| formula | space group | system | method | remark | result |
|---|---|---|---|---|---|
| low-cristobalite SiO2 (101) facet terminated by single silanols at 4.9/nm² | - | C atom (in C3H10HfNO2; bonded to 3 H and N) of the adsorbed product of the step O-Hf(NEtMe)2(OH)* + H2O → O-Hf(NEtMe)(OH)2* + HNEtMe (earlier: Hf(NEtMe)4 binds at O-H and loses NEtMe as HNEtMe, then H2O replaces the grafted group's NEtMe with OH, releasing HNEtMe), areal coverage of 0.61 per square nanometer | r2SCAN ΔSCF on r2SCAN+rVV10 geometries | not checked against measurements; the product may have lower forms | core-level C 1s binding-energy shift (relative to C bonded to 3 H and N in gaseous Hf(NEtMe)4, a mean over 4 such atoms) 0.46 eV; initial-state part of the C 1s shift (relative to C bonded to 3 H and N in gaseous Hf(NEtMe)4, a mean over 4 such atoms) 0.78 eV; final-state (screening) part of the C 1s shift (relative to C bonded to 3 H and N in gaseous Hf(NEtMe)4, a mean over 4 such atoms) -0.32 eV |
| TiO2 termination of the clean tetragonal SrTiO3(001) surface | - | etch step *TiCl + HCl(g) → *TiCl-Cl + H (on 1 O) (HCl splitting its H-Cl bond; once the site has reacted with 1 HCl), surface unit cell of 1.21 nm² | RPBE//r2SCAN+rVV10 | not checked against measurements; a higher saddle may lie on the way; the saddle covers only a later part of the step; the saddle may be that of another motion | activation barrier (from the adsorbed state) 0.28 eV; transition-state energy (relative to the separated reactants) -0.04 eV |
| wurtzite AlN | P63mc | Mo on Al's site, net spin 4 μB at charge -1 and 5 μB at charge -2 | DD-r2SCAN | such values missed their lab check | relaxation energy (charge -1, from the geometry of charge -2) 0.97 eV; Huang Rhys factor (charge -1, from the geometry of charge -2) 34; effective phonon energy (charge -1, along the -1/-2 configuration coordinate) 24 meV; relaxation energy (charge -2, from the geometry of charge -1) 0.96 eV; Huang Rhys factor (charge -2, from the geometry of charge -1) 32; effective phonon energy (charge -2, along the -1/-2 configuration coordinate) 25 meV |
| short-circuited bottom SrRuO3(001) (SrO-terminated) / tetragonal P4mm PbTiO3(001) / top Au(001) capacitor | - | 17 cation planes thick, ending in TiO2, cubic perovskite SrRuO3 and fcc Au strained to fit the film, abrupt single-domain model, polarized away from the top interface, reached by spontaneous reversal from the opposite polarity, planes counted from the interface that the polarization points away from | r2SCAN+rVV10 | not checked against measurements; the top electrode is strained by up to 5.7% | density of states at the Fermi level in cation plane 13 0.024 per eV per cation; density of states at the Fermi level in cation plane 14 0.0016 per eV per cation; density of states at the Fermi level in cation plane 15 0.21 per eV per cation; density of states at the Fermi level in cation plane 16 0.0036 per eV per cation; density of states at the Fermi level in cation plane 17 0.19 per eV per cation |
| Ga2O3 (amorphous) | - | O atom (bonded to 3 Ga; 3.47 Å from the defect) at an O vacancy holding one H (charge +1; as H on metal; the missing O was bonded to 3 Ga; nearest metals Ga at 1.8 Å, Ga at 2.1 Å, Ga at 2.4 Å, Ga at 3.2 Å and Ga at 3.5 Å) | LAK on r2SCAN geometries | such values missed their lab check; a learned potential made the glass | quadrupole coupling C_Q of ¹⁷O 4.26 MHz |
| elementary step Al(CH2CHCH2)Cl* + * → Al(CH2CHCH2)* + Cl* on NiAl(100) with Al termination | - | - | optB88-vdW//rev-vdW-DF2 | the same calculation in rev-vdW-DF2 missed its lab check | activation barrier from the adsorbed reactant 0.28 eV |
| cubic diamond (C) | - | substitutional iodine atom | hybrid DFT (HSE06) | - | highest stable charge 3 e; lowest stable charge -1 e |
| wurtzite AlN co-doped with Ca (25% of cation sites) and Sn (25% of cation sites) | - | zero external stress, single Al24Ca12Sn12N48 SQS cell, concerted ferroelectric switching via layered hexagonal geometry | r2SCAN+rVV10 | this method missed its lab check; real films switch at far lower fields | intrinsic coercive field from the path's steepest slope (forward) 24.1 MV/cm; intrinsic coercive field from the path's steepest slope (backward) 21.1 MV/cm |
| amorphous oxide of In and Ga in the atomic ratio 2:1 | - | O atom (bonded to 2 In and 1 Ga; to 3 In without the defect; 3.13 Å from the defect) at an O vacancy holding two H (charge 0; as two H on metals; the missing O was bonded to 2 In and 1 Ga; nearest metals Ga at 1.9 Å, In at 2.0 Å, In at 2.1 Å, In at 3.4 Å and In at 3.8 Å) | DFT (r2SCAN) | not checked against measurements; a learned potential made the glass; the structure isn't a minimum in HSE06; includes a lasting rearrangement of the glass; with the core hole its sign may differ | initial-state O 1s binding-energy shift (relative to its element's mean in the defect-free film) -0.42 eV; initial-state O 1s binding-energy shift (relative to the same atom without the defect) -0.03 eV |
| W atom adsorbed on Si-terminated WSi2(112) (C11b phase) | - | lowest-energy surface reconstruction found within the (1×1) cell | DFT (r2SCAN) | this method missed its lab check on pure metals' adatoms; its lowest form is W on Si's site plus Si adatom; a lower path may exist; may depend on the cell's size; uses lower magnetic states in which it wasn't relaxed; this form of the face wouldn't be stable in equilibrium | migration barrier (along [11-1]) 1.52 eV; saddle-point energy relative to the unreconstructed defect (along [11-1]) 1.33 eV; migration barrier (across [11-1]) 1.44 eV; saddle-point energy relative to the unreconstructed defect (across [11-1]) 1.26 eV |
| amorphous InGaZnO_x (In/Ga/Zn molar ratio 3/1/2) | - | O atom (bonded to 1 In and 2 Ga; to 2 In and 2 Ga without the defect; 3.16 Å from the defect) at an O vacancy with one H 2.3 Å away (charge -1; as H on metal; the missing O was bonded to 3 In and 1 Ga; the metals nearest to the vacant site are Ga at 1.8 Å, In at 2.1 Å, In at 2.3 Å, In at 2.7 Å and Zn at 3.0 Å) | HSE06 on r2SCAN geometries | such values missed their lab check; a learned potential made the glass; the structure isn't a minimum in HSE06; it may ionize in a larger cell; metals trap two of the electrons, and in HSE06 such forms are almost never as stable as charge +1 | quadrupole coupling C_Q of ¹⁷O 3.78 MHz |
| monoclinic ZrO2(-111) with a bridging hydroxyl coverage of 4.5 OH/nm² | - | reaction O-H* + ZrBr4 → O-ZrBr3* + HBr (first ligand exchange), surface cell area 1.33 nm² | r2SCAN+rVV10 | - | zero-point correction to the activation barrier (from the adsorbed state) -0.03 eV; zero-point correction to the transition-state energy (relative to the separated reactants) 0.01 eV; zero-point correction to the adsorption energy before reaction 0.03 eV; zero-point correction to the reaction energy (from the separated reactants to the separated products) -0.11 eV |
| amorphous oxide of Ga and Zn in the atomic ratio 2:1 | - | O atom (of a hydroxyl; neighbours Ga at 1.86 Å (which has 5 O), Ga at 1.93 Å (5 O); H at 0.994 Å; 0.99 Å from the defect) at interstitial H (charge -1; as a hydroxyl; nearest metals Ga at 2.4 Å, Ga at 2.4 Å, Ga at 2.7 Å, Zn at 2.8 Å and Ga at 3.1 Å) | LAK on r2SCAN geometries | such values missed their lab check; a learned potential made the glass; metals trap two of the electrons; includes a lasting rearrangement of the glass | quadrupole coupling C_Q of ¹⁷O 5.88 MHz; field-gradient asymmetry η 0.83 |
| aqueous conversion of [Co(C6H6O7)(H2O)3]⁺ (octahedral, singlet, ligand bound by 1 alcohol OH and 2 carboxyl O, protonated at carboxyl O and coordinated alcohol O) to [Co(C6H6O7)(H2O)3]⁺ (octahedral, singlet, ligand bound by 1 alcohol O and 2 carboxyl O, protonated at carboxyl O ×2) | - | ligand, in any protonation state: citrate | ωB97M-V/SMD//B3LYP-D4 with 12 explicit outer waters and a learned potential's vibrations | not checked against measurements; unsure by about 10 kJ/mol; a species may have a lower form | standard Gibbs energy change at 25 °C 14.0 kJ/mol |
| vacant N site near the junction of Si4O5N2 with the (001) surface of Si | - | z = 1.7 Å into a-Si4O5N2 (z = 0 at interface 1), bonding neighbors: 3 Si | TASK | one site in one model; the carrier is trapped on other atoms nearby; its rebonding leaves an atom further out short of a bond; not converged with the cell's size; the same calculation in HSE06 missed its lab check | transition level above valence band of Si (0/-1) 0.52 eV |
| amorphous In-Ga oxide (In:Ga = 1:2) | - | Ga atom (bonded to 5 O at 1.85 to 2.10 Å), defect-free, quenched sample 7 | LAK on r2SCAN geometries | such values missed their lab check; a learned potential made the glass | quadrupole coupling C_Q of ⁷¹Ga -28.5 MHz |
| bare Mo(211) following bromine adsorption, 6.2 × 10¹⁴ cm⁻² Br added | - | reaction Br(g) → Br(surface), surface unit cell of 0.97 nm² | rev-vdW-DF2//r2SCAN+rVV10 | r2SCAN+rVV10 missed its lab check; r2SCAN+rVV10's magnetism here may be an artefact | mean reaction energy (from zero up to this coverage) -4.05 eV |
| the gas-phase protolysis Pt(CH3)3Cp + N2H4 → Pt(NH2NH)(CH3)3 + CpH | - | - | ωB97X-D3(BJ) | - | Pt-C distance (reacting bond in the first reactant) 2.32 Å; Pt-C Mayer bond order (reacting bond in the first reactant) 1.37; Hirshfeld charge on the Pt in the first reactant 0.49 e; H-N distance (reacting bond in the second reactant) 1.02 Å; H-N Mayer bond order (reacting bond in the second reactant) 0.99 |
| the gas-phase oxidative addition Cu(acac) + HCl → CuH(acac)Cl | - | acac: acetylacetonate | r2SCAN-D4 on a saddle from the learned potential OrbMol-v2 | not checked against measurements; DFT didn't confirm this saddle | transition-state electronic energy relative to the separated reactants (triplet path) 122.7 kJ/mol |
| AlP (F-43m) with Si on 3.12% of the P sites (7.6×10²⁰ cm⁻³) | - | periodic array of neutral dopants, at the undoped r2SCAN lattice, site symmetry -43m, no spin-orbit coupling | HSE06 on r2SCAN geometries | not checked against measurements; another form is close in energy, and other methods may prefer it; its carriers are neither clearly free nor bound; the valence band edge is ill-defined | calculated mean energy of the majority-spin impurity band in the gap (above the valence band edge) 0.08 eV; calculated bottom of the majority-spin impurity band in the gap (above the valence band edge) -0.13 eV; calculated top of the majority-spin impurity band in the gap (above the valence band edge) 0.19 eV; filling of the majority-spin impurity band in the gap 100 %; share on Si of the majority-spin impurity band in the gap 16 %; share on Si's neighbors of the majority-spin impurity band in the gap 11 % |
| otherwise hydrogen-terminated Ge(001) 2x1 surface | - | reaction Si3H8(g) → SiH(SiH3)2* + H* (dissociative adsorption; SiH(SiH3)2 goes to the Ge atom and H to the Sn atom) at the two atoms of one dimer (bare Ge and bare Sn), surface cell area 2.56 nm² | RPBE//r2SCAN+rVV10 | not checked against measurements | adsorption energy before reaction (negative if bound) 0.42 eV; reaction energy (from the separated reactants to the product) -0.28 eV |
| C-doped Pca2₁ HfO2 with C substituting on 1.56% of the anion sublattice and compensating O vacancies on 1.56% of O sites | - | Hf32CO62 supercell, zero stress | hybrid DFT (HSE06) | not checked against measurements | mean optical permittivity 4.53 |
| SiO2/Si0.75Ge0.25(001) stack with the Si0.75Ge0.25 coherently strained to silicon | - | O atom (bonded to 2 Si at 1.59 to 1.70 Å with an angle of 161°; 2.4 Å from the defect's centre; 0.4 Å into the Si0.75Ge0.25 from the interface) at a Ge vacancy (charge 0; 2.1 Å into the Si0.75Ge0.25 from the interface) in a stack | hybrid DFT (HSE06) | one small model of the interface; the alloy is an ordered stand-in | intrinsic-atomic-orbital (IAO) charge of O (ground state) -0.94 e |
| 3C-GaP | - | tantalum incorporated on the gallium sublattice, net spin moment: 1 μB for charge +1, 2 μB for charge 0 | HISS | such values missed their lab check | emission width at 0 K (electron capture at charge +1) 0.14 eV; emission width at 0 K (hole capture at charge 0) 0.14 eV |
| CH4 adsorbed on zinc-blende ZnS(110), with one H2S for each top Zn, a third of them split into SH and H | - | coverage 0.82 per nm², intact | r2SCAN+rVV10 | - | net Bader charge on the adsorbate 0.00 e; vacuum level shift on adsorption -0.07 eV |
| SnS-type monolayer Si2SSe with Si and S in the upper half and Si and Se in the lower half | - | optimized from a polar starting geometry | DFT (r2SCAN) | not checked against measurements; the polarization's branch is taken from another method; another form is lower than the polar one | in-plane 2D polarization 622 pC/m; effective charge of a metal atom over its polar displacement 3.9 e |
| germanium dangling bond with two Si back-bonds and one Ge back-bond near the SiO2/Si0.5Ge0.5(001) interface, Si0.5Ge0.5 relaxed | - | 1.4 Å into the Si0.5Ge0.5 from interface 1, total charge 0, reaction: Ge-F + H2O → Ge-OH + HF | RPBE + transition-state theory with a kT/h prefactor | one path at one site in one model; not checked against measurements | log10 of the zero-point-corrected forward rate per second (at 125 °C) 1.5; log10 of the zero-point-corrected forward rate per second (at 400 °C) 6.4; log10 of the zero-point-corrected reverse rate per second (at 125 °C) 4.2; log10 of the zero-point-corrected reverse rate per second (at 400 °C) 8.0 |
| InGaZnO4 | P2/m | Si on Ga's site next to a vacancy of Ga, with its cations ordered, net spin 1 μB at charge +1 and 0 μB at charge 0 | DD-r2SCAN | one charge is never the lowest (negative U); such values missed their lab check | emission width at 0 K (hole capture at charge 0) 0.49 eV |
| near-interfacial O_i defect in an a-HfO2/a-InGa3Zn2O8 stack | - | on the a-HfO2 side, 0.7 Å from interface 1, bonds: 2 O at charge +2, 2 Hf and 2 Zn at charge -2 | DFT (r2SCAN) | one site in one model; a metastable level in HSE06; the glass itself may hold the carrier; includes a wider rearrangement of the stack; not converged with the cell's size; the same calculation in HSE06 missed its lab check | transition level above valence band of amorphous InGa3Zn2O8 (0/-1) 1.22 eV |
| Sr-doped monoclinic Hf0.5Zr0.5O2 (P21/c) with 3.12% of cation sites doped, charge-compensating O vacancies on 1.56% of O sites and uncompensated O vacancies on a further 1.56% | - | zero external stress, random alloy modelled by one Zr16Hf15SrO62 SQS | DFT (r2SCAN) | not checked against measurements | energy relative to the polar Pca21 phase -37.4 meV per formula unit |
| wurtzite GaN | P63mc | Fe on Ga's site next to Sc on Ga's site, charge 0, spin 5/2, about C1 symmetry, nucleus: Ga with 4 N at 1.94 to 1.95 Å, 3.16 Å from the atom with the most spin, mean of 2 alike | PBEsol on HSE06 geometries | the isotropic part lacks core polarization | isotropic ⁶⁹Ga hyperfine coupling a 10.2 MHz; axial ⁶⁹Ga hyperfine coupling b (A∥ = a + 2b) 1.17 MHz |
| aqueous acid–base equilibrium [Ca(C6H4O2)(H2O)6] ⇌ H⁺ + [Ca(C6H4O2)(OH)(H2O)5]⁻ | - | ligand, in any protonation state: catecholate | LC-ωPBE-D3(BJ)/SMD//B3LYP-D4 with no outer waters and a literature proton hydration energy | the same calculation in ωB97M-V/SMD missed its lab check; the method's mean absolute error on like measurements is 4.1 log units | pKa at 25 °C 18.6 |